Computed values

Task: estimate the DFT (LDA) result for Mg$_{6}$CoSn$_{2}$ (P-62m, No. 189).
Answer: density of states within about 0.4 eV of the Fermi energy 0.490 states/eV per atom

Task: estimate the DFT (LDA) result for $\mathrm{Ga_{Ge}}$ (site 1 of 3) in ordered Sn$_{0.4}$Ge$_{0.6}$Te (R3m, No. 160) (8.33% Ga doping).
Answer: calculated maximum gap around the Fermi energy 0.282 eV and calculated E$_{gap}$ (HOMO-LUMO) 0.000 eV

Q: What does BEEF-vdW give for neutral $\mathrm{Sn_{Ag}}$ in MgAgSn (F-43m, No. 216) (24-atom cell, chemical potentials of the pure elements) (remark: doubtful)?
A: The defect formation enthalpy ΔH$_{f}$ is 0.4 eV.

Task: estimate the DFT-PBEsol result for Li substituting for Ni in CoNiZn2 (Fm-3m) (1 in 8).
Answer: density of states within about 0.4 eV of the Fermi energy 0.759 states/eV per atom

Task: estimate the PET-MAD-S 1.6 (machine-learned potential) result for Ba2SrS3 (Immm).
Answer: K$_{0}$ 47 GPa

Q: What does DFT (LDA) give for neutral $\mathrm{Cu_{i}}$ in SnAl$_{2}$O$_{4}$ (Ama2, No. 40) (periodic cell with 42 atoms)?
A: The total spin moment per cell is 0.996 Bohr magnetons and the maximum local spin moment is 0.342 Bohr magnetons.

Q: What does DFT-HSE06 give for neutral $\mathrm{Vac_{Zn}}$ (site 2 of 5) in MgZn$_{5}$O$_{6}$ (Pm, No. 6) (24-atom cell, chemical potentials of the pure elements) (remark: doubtful: it includes the strain energy of another functional's geometry)?
A: The defect formation enthalpy ΔH$_{f}$ is 6.7 eV.

Task: estimate the DFT-r2SCAN result for $\mathrm{Al_{In}}$ (site 3 of 3) in NiIn$_{6}$ (P4/mmm, No. 123) (on 1 of 24 sublattice sites).
Answer: mean distance between the dopant and its 2 nearest neighbours 2.443 Å

Q: What does SOGGA give for BaCuNiP$_{4}$ (I-4m2, No. 119)?
A: The density of states within about 0.4 eV of the Fermi energy is 0.240 states/eV per atom and the ΔE$_{mix}$ vs. I4/mmm BaNi$_{2}$P$_{4}$ and I4/mmm BaCu$_{2}$P$_{4}$ is -15.45 meV atom⁻¹.

Q: What does DFT-r2SCAN give for the (100) surface of PbSbO2I (Cmcm) (11.5 Å film)?
A: The electron affinity χ is 4.5 eV.

Task: estimate the PET-OMat-S+D3(BJ) (machine-learned potential) result for ordered SbSe$_{0.5}$S$_{1.5}$ (Cm, No. 8).
Answer: mean atomic volume 24 Å3/atom

Q: What does r2SCAN+D3(BJ)-ATM give for In$_{4}$HgTe$_{3}$(010) surface (P2/c, No. 13) (8.7 Å thick layer) (remark: doubtful: it includes the strain energy of another functional's geometry)?
A: The surface energy σ is 0.4 J m-2.

Task: estimate the DFT-PBEsol result for neutral $\mathrm{Vac_{Al}}$ in SrAlSi$_{2}$ (P-3m1, No. 164) (32-atom cell, chemical potentials of the pure elements).
Answer: defect formation enthalpy ΔH$_{f}$ 2.3 eV

Task: estimate the SG4 result for neutral $\mathrm{Hg_{Ba}}$ (7-fold site) in Ba$_{2}$HgSb$_{2}$ (Cmc2$_{1}$, No. 36) (30-atom cell, chemical potentials of the pure elements) (remark: doubtful: it includes the strain energy of another functional's geometry).
Answer: defect formation enthalpy ΔH$_{f}$ 3.0 eV

Q: What does DFT-PBEsol give for Au$_{6}$Ag$_{2}$Zn$_{3}$ (C2/m, No. 12)?
A: The density of states within about 0.4 eV of the Fermi energy is 0.254 states/eV per atom.

Q: What does DFT-r2SCAN give for the (11-20) surface of Ti4BiN2S (P-6m2) (6.4 Å film)?
A: The surface energy σ is 1.4 J m-2.